Ti2Ta2Co (I4/mmm), neutral Ti_Co defect, 25-atom cell, from the pure elements; r2SCAN meta-GGA (remark: doubtful); formation energy 1.22 eV
Pd5HgAs (P4/mmm), neutral Hg_Pd defect (11-fold site), 28-atom cell, from the pure elements; DFT (PBEsol); formation energy 0.69 eV
SnGe5Te6 (Pm), neutral V_Ge defect (site 3 of 3), 24-atom cell, from the pure elements; r2SCAN meta-GGA (remark: doubtful); formation energy 0.44 eV
KNa2Ag3P2 (R-3m), neutral Na interstitial, 32-atom cell, from the pure elements; PET-OMAD-S (machine-learned potential); formation energy 0.65 eV
Sc5CO5 (C2/m), neutral V_O defect (site 1 of 3), 33-atom cell, from the pure elements; DFT (PBEsol); formation energy 6.86 eV
HfTi5N4 (P-1), neutral Ti vacancy (site 3 of 3), 30-atom cell, from the pure elements; r2SCAN meta-GGA; formation energy 3.24 eV
Ta2WMoN4 (P3m1), neutral Ta vacancy (site 2 of 2), 32-atom cell, from the pure elements; GAM (remark: doubtful: it includes the strain energy of another functional's geometry); formation energy -0.03 eV
LaRu2Sb2 (P4/nmm), neutral La vacancy, 30-atom cell, from the pure elements; rMS-RPBEl (remark: doubtful: it includes the strain energy of another functional's geometry); formation energy 4.64 eV
Ta2Ru (Cmcm), neutral Ru_Ta defect (next to 6 Ru and 8 Ta), 36-atom cell, Ru-rich; DFT (PBEsol); formation energy 0.25 eV
Ti3MnPd4 (P4/mmm), neutral V_Ti defect (8-fold site), 32-atom cell, from the pure elements; r2SCAN meta-GGA (remark: doubtful: it includes the strain energy of another functional's geometry); formation energy 2.29 eV
CePdSb2 (P4/nmm), neutral Pd vacancy, 32-atom cell, from the pure elements; r²SCAN-L (remark: doubtful: it includes the strain energy of another functional's geometry); formation energy 0.77 eV
RuCo3CuAl3 (P4mm), neutral Ru_Al defect (next to 8 Al, 4 Co, 1 Cu and 1 Ru), 32-atom cell, from the pure elements; r2SCAN meta-GGA; formation energy 0.43 eV